Calculated properties

| crystal | space group | system | method | remark | result |
|---|---|---|---|---|---|
| Zr substituting for Cu at the coincidence interface of Al-terminated θ-CuAl2(001) with two sheets of graphene | - | one solute atom per 1.08 nm², matched at 3:20 surface cells, rotated by 15°, graphene strained by 3.5% and -0.4% | rev-vdW-DF2 | the same calculation in r2SCAN missed its lab check; an idealized interface, with no sites tried inside the graphene; a lower, rearranged form isn't counted | free-surface minus interface segregation energy per solute atom (Rice-Wang, negative = embrittling), with the solute on the CuAl2 fracture surface -0.11 eV |
| RhO(hfac)* → RhO* + hfac* on the Rh(100) surface | - | hfac: hexafluoroacetylacetonate | RPBE//rev-vdW-DF2 | this method puts whole depositions too far uphill | energy change of the surface reaction, each species adsorbed on its own 0.05 eV |
| Zr(NEtMe)4 adsorbed on a free monolayer of h-BN | - | coverage 0.74 per nm², intact | HSE06-D3//r²SCAN+rVV10 | not checked against measurements | ΔE_ads (negative means binding) -0.89 eV |
| dangling bond on a silicon atom with two Si and one O nearest neighbors, in the vicinity of the HfSiO4/Si(001) interface | - | 0.6 Å into the Si from interface 2, the lower (001) face of Si against HfSiO4, total charge 0, reaction: Si• + HCl → Si-Cl + H | hybrid DFT (HSE06) | one path at one site in one model; an end point may not be fully relaxed; not checked against measurements | reaction energy at infinite separation of reactants and products 0.93 eV |
| Re(0001) with 3.8 O per nm² on its terrace | - | etch step *ReO2 + *O → ReO3(g) (the Re is an adatom, and takes O from the terrace), 1.05 nm² cell | r²SCAN+rVV10 | not checked against measurements; a higher saddle may lie on the way; the open-shell product is less sure | effective barrier including desorption, defined as the largest rise from any state to a later state 5.42 eV |
| Si2W | #139 | Sc diffusing by the vacancy mechanism, on the W sublattice, in a pair with one W vacancy | RPBE on r²SCAN geometries | not checked against measurements; may not be converged with the cell's size | impurity–vacancy binding energy (positive if attractive) 0.12 eV |
| reaction SiH3CH3* → SiH2CH3* + H* on Si-terminated NbSi2(10-12) precovered with 7.8 CH3O per nm² | - | periodic surface cell of 1.53 square nanometres | optB88-vdW//rev-vdW-DF2 | not checked against measurements; the surface itself rearranges; an adsorbed state may be short-lived | energy change of the surface reaction, each species adsorbed on its own 0.69 eV |
| bare NiAl(110) | - | ordered monolayer of the amine C12H27N (R-NH2 → RNH2*, R = dodecyl) | BEEF-vdW on rev-vdW-DF2 geometries | not checked against measurements; a small difference, which magnifies errors | ΔE per added molecule (3.46 → 4.33 molecules/nm², ΔE < 0 favorable) -1.7 eV |
| CHCHCHCHCH/Ni2Al3(10-11) (Al-terminated) | - | - | rev-vdW-DF2 | - | net adsorbate charge (Bader partitioning of the electron density) -3.53 e; adsorbate-induced work function change, one adsorbate per 1.21 nm² 0.03 eV; harmonic ν_max of the adsorbate 2974 cm-1 |
| gaseous Ru(chd) | - | name: (1,3-cyclohexadiene)ruthenium | G0W0@ωB97X-D3(BJ)//ωB97X-D3(BJ) | not checked against measurements | negative of the energy of occupied level 1 relative to vacuum, counted from the highest, degenerate levels grouped 6.3 eV; negative of the energy of occupied level 2 relative to vacuum, counted from the highest, degenerate levels grouped 7.0 eV; negative of the energy of occupied level 3 relative to vacuum, counted from the highest, degenerate levels grouped 8.2 eV; negative of the energy of occupied level 4 relative to vacuum, counted from the highest, degenerate levels grouped 8.9 eV; negative of the energy of occupied level 5 relative to vacuum, counted from the highest, degenerate levels grouped 10.4 eV; negative of the energy of occupied level 6 relative to vacuum, counted from the highest, degenerate levels grouped 11.5 eV |
| non-polar orthorhombic (Pbcn) HfO2 with Ba on 3.12% of the cation sites and Ta on 6.25% of the cation sites | - | stress-free, one quasi-random Hf29Ta2BaO64 cell | HSE06 on r²SCAN+rVV10 geometries | not checked against measurements | calculated bandgap energy (counting any defect levels) 5.60 eV |
| wurtzite GaN | #186 | substitutional Ir impurity at the Ga site (Ir(Ga)), charge +2, atom: N with 1 Ir at 1.93 Å and 3 Ga at 2.02 Å, 1.9 Å from the defect | DFT (r2SCAN) | - | QTAIM atomic charge of N in the ground state -1.30 e; Bader charge difference Δq of N (defective minus pristine crystal) 0.31 e |
| OH-terminated α-cristobalite SiO2(101) with 4.9 single Si-OH groups per nm² | - | band of the O-H stretch of OH bonded to Si (one mode per cell) at the reacting site before the step O-SiMe3* + SiCl4 → O-SiCl3* + SiMe3Cl (earlier: SiMe3(NMe2) binds at O-H and loses NMe2 as HNMe2), slab model with a cell area of 1.6 nm² | DFT-PBEsol | not checked against measurements; rough, from few k-points | infrared band strength per cell, summed over the two in-plane axes 250 km/mol |
| 6.3 O per nm² adsorbed on Ge(100)-(2×1) with both atoms of every dimer singly capped by H | - | reaction H2O(g) → O(surface) + H2(g), in-plane supercell area: 1.28 nm2 | RPBE//r²SCAN+rVV10 | r2SCAN+rVV10 missed its lab check on metals; a rebuilt layer, which a real surface needn't reach | average ΔE of reaction over the coverage range from zero to the present coverage 0.03 eV |
| the gas-phase ligand exchange Ti(CH3)2Cp2 + SiH3N(CH3)2 → Ti(N(CH3)2)(CH3)Cp2 + SiH3CH3 | - | - | transition-state theory with Eckart tunneling on PW6B95-D3(BJ)//ωB97X-D3(BJ) | not checked against measurements | log₁₀ of the rate coefficient in cm³ molecule⁻¹ s⁻¹ at 100 °C in the high-pressure limit -37.8; log₁₀ of the rate coefficient in cm³ molecule⁻¹ s⁻¹ at 200 °C in the high-pressure limit -33.7; log₁₀ of the rate coefficient in cm³ molecule⁻¹ s⁻¹ at 300 °C in the high-pressure limit -30.9; log₁₀ of the rate coefficient in cm³ molecule⁻¹ s⁻¹ at 400 °C in the high-pressure limit -29.0 |
| amorphous indium gallium zinc oxide with an atomic ratio of In:Ga:Zn = 4:1:1 | - | O atom (bonded to 3 In and 1 Ga; to 3 In without the defect; 3.62 Å from the defect) at interstitial H (charge +1; as a hydroxyl; nearest metals Ga at 2.3 Å, Ga at 2.6 Å, In at 2.7 Å, Zn at 3.2 Å and In at 3.2 Å) | DFT (r2SCAN) | not checked against measurements; a learned potential made the glass; without the cell's charged background, about 0.2 eV higher per unit of positive charge; with the core hole its sign may differ | O 1s XPS binding energy shift (initial-state approximation) referenced to the mean of all O sites in the defect-free film 0.48 eV; initial-state O 1s core-level shift (CLS) from the same atom's binding energy in the pristine structure 0.83 eV |
| the reaction O2* → 2 O* on Ru(0001) precovered with 9.8 CO per nm² | - | 1.02 nm² cell | harmonic transition-state theory on r²SCAN+rVV10//rev-vdW-DF2 | the same calculation in rev-vdW-DF2 missed its lab check on clean surfaces' barriers | log10 k_fwd (s⁻¹) at 200 °C 11.6; log10 k_fwd (s⁻¹) at 300 °C 11.8; log10 k_fwd (s⁻¹) at 400 °C 12.0; lg(k_rev/s⁻¹) at 300 °C, site-normalised, unit coverages -18.1 |
| bare Ta(110) | - | C atom (in C3H9Si; bonded to 3 H and Si, and to Ta of the surface; one of 2 alike) of reacted SiMe3Cl (split into C3H9Si (on Ta) and Cl (on Ta)), coverage 0.81 per nm² | PBEsol ΔSCF on r²SCAN+rVV10 geometries | not checked against measurements; other products may be lower | vacuum-referenced C 1s binding-energy shift (work function of the adsorbate-free surface added) vs. C bonded to 3 H and Si in gas-phase trimethylsilyl chloride -1.33 eV |
| SiClN(C(CH3)(NCH3))(CH3)* → Me-amd* + SiCl* on the Co/Si-terminated CoSi2(110) surface | - | Me-amd: N,N'-dimethylacetamidinate | harmonic transition-state theory on rev-vdW-DF2 | this method missed its lab check on barriers | log10 k_fwd (s⁻¹) at 200 °C 9.1; log10 k_fwd (s⁻¹) at 300 °C 9.8; log10 k_fwd (s⁻¹) at 400 °C 10.3; lg(k_rev/s⁻¹) at 300 °C, site-normalised, unit coverages 4.0 |
| amorphous Ga-Zn oxide (Ga:Zn = 1:2) | - | O atom (neighbours Zn at 1.88 Å (which has 4 O), Zn at 1.91 Å (3 O), Zn at 1.93 Å (4 O)), defect-free, quenched sample 4, 1 eV broadening, energy scale calibrated to ZnO's measured peak | r²SCAN with a full core hole | not checked against measurements; a learned potential made the glass | O K-edge absorption cross section at the 1st of 3 peaks 1.10 Mb; O K-edge XANES peak height (absolute cross section, 2nd of 3 peaks) 0.43 Mb; oxygen K-edge X-ray absorption cross section at peak 3 of 3 0.46 Mb |
| a-HfO2 on a-SiO2 | - | Hf atom (bonded to 1 H at 2.03 Å and 6 O at 2.05 to 2.19 Å; bonded to the added H; 3.5 Å into the amorphous HfO2 from the interface) at interstitial H (charge -1; 5.2 Å into the amorphous HfO2 from the interface) in a stack | HSE06 ΔSCF | atoms' shifts narrowly missed their lab check; one small model of the interface; includes a wider rearrangement of the stack; the frozen core made Hf's shifts 21% too large in test molecules | ΔE_B(Hf 4f) relative to the same atom in the defect-free system -0.30 eV |
| amorphous In-Ga-Zn oxide (In:Ga:Zn = 2:1:3) | - | O atom (bonded to 3 In and 1 Zn; 2.74 Å from the defect) at an O vacancy holding one H (charge +1; as H on metal; the missing O was bonded to 2 In and 2 Zn; nearest metals Zn at 1.8 Å, In at 2.0 Å, In at 2.5 Å, Zn at 2.7 Å and In at 3.5 Å) | HSE06 on r²SCAN geometries | such values missed their lab check; a learned potential made the glass; the sign means little, as η is near 1 | NQCC C_Q for ¹⁷O -1.07 MHz |
| reaction Ir(EtCp)(cod)* + O* → Ir(cyclo[CCH2CH2CHCHCH2CH2CH])(EtCp)* + OH* on Ir(100) | - | cod: 1,5-cyclooctadiene | harmonic transition-state theory on rev-vdW-DF2 | this method missed its lab check on barriers; a lower minimum lies just before the saddle | log10 of the forward rate constant in s⁻¹ at 200 °C, per site at unit coverages -5.8; log10 of the forward rate constant in s⁻¹ at 300 °C, per site at unit coverages -2.5; log10 of the forward rate constant in s⁻¹ at 400 °C, per site at unit coverages -0.2 |
| amorphous In-Ga-Zn oxide (In:Ga:Zn = 3:1:1) | - | O atom (bonded to 1 In, 1 Ga and 1 Zn; 3.61 Å from the defect) at an O vacancy holding two H (charge 0; as two H on metals; the missing O was bonded to 2 In and 1 Ga; nearest metals In at 1.8 Å, Ga at 2.0 Å, In at 2.9 Å, Zn at 3.1 Å and In at 3.3 Å) | DFT (r2SCAN) | not checked against measurements; a learned potential made the glass; includes a lasting rearrangement of the glass; with the core hole its sign may differ | O 1s XPS binding energy shift (initial-state approximation) referenced to the mean of all O sites in the defect-free film 0.00 eV; initial-state O 1s core-level shift (CLS) from the same atom's binding energy in the pristine structure -0.02 eV |